| Compound | Space group | System | Functional | Remark | Surface energy σ [J/m2] |
|---|---|---|---|---|---|
| Hf5Sn2 | P-3m1 | (01-17) facet | DFT (r2SCAN) | - | 1.65 |
| Mg8Hg3MoS12 | P1 | (101) facet | DFT (r2SCAN) | may be polar | 0.44 |
| TaRhSi | Pnma | (001) facet | DFT (r2SCAN) | - | 2.81 |
| Sr6SnO8 | Fm-3m | (111) surface | DFT (r2SCAN) | - | 1.26 |
| Ag3Sn2Te4 | C2/c | (021) surface | r²SCAN+rVV10 | - | 0.41 |
| K2Zn3S4 | Ibam | (011) facet | r²SCAN+rVV10 | - | 0.54 |
| Mg16Ti7GeO32 | C2 | (110) facet | DFT (r2SCAN) | may be polar | 1.79 |
| Sr2ZnTeO6 | C2/m | (110) facet | DFT (r2SCAN) | may be polar | 1.71 |